Rb2SBr3I3 (R3m) | GGA-PBEsol | hole effective mass m$_{h}$* harmonically averaged over directions: 0.818 mₑ | maximum zone-centre vibrational frequency of the computational cell: 283.7 cm^-1